Calculated properties

Task: estimate the HSE06+D3 result for Bi2La2O4I3Br [I4mm, No. 107].
Answer: median energy of optical transitions 7.036 eV and E_mix (ref. LaBiO2I2 and LaBiO2Br2, both P4mm) 9.954 meV/atom

Q: What does DFT-PBEsol give for gallium at the gold position (GaAu) in AuGeAs2 [I-42d, No. 122] (on 1 of 8 sublattice sites)?
A: The density of states within about 0.4 eV of the Fermi energy is 0.361 states/eV per atom.

Q: What does DFT (LDA) give for a neutral Sn interstitial in Sn2SiGe2 [P1] (30-atom cell, from the pure elements)?
A: The formation energy E_f is 3.15 eV.

Q: What does DFT-HSE06 give for the (100) surface of Nb2W8Mo [C2/m] (15.6 Å film)?
A: The calculated energy band gap is 0.00 eV.

Task: estimate the DFT-r2SCAN result for SrCaAuAg intermetallic [F-43m, No. 216].
Answer: elastic tensor component C44 15.66 GPa, isotropic Poisson ratio (VRH) 0.331, longitudinal sound speed in the polycrystalline material 3.050 km/s, isotropic aggregate VS 1.534 km/s and ΘD (elastic) 172.2 K

Q: What does DFT-HSE06 give for a (001) slab of CsAlSe2 (cesium aluminum selenide) [C2/c, No. 15] (11.1-Å-thick slab)?
A: The conduction band minimum below the vacuum level is 2.23 eV.

Task: estimate the DFT (LDA) result for SnPt3S4Se4 [P-3m1] (remark: doubtful: it includes the strain energy of another functional's geometry).
Answer: E_f -0.42 eV/atom

Task: estimate the GAM result for palladium at the nickel position (PdNi) in CoNiZn2 intermetallic [Fm-3m, No. 225] (on 1 of 8 sublattice sites) (remark: doubtful: it includes the strain energy of another functional's geometry).
Answer: substitution energy E_sub -0.29 eV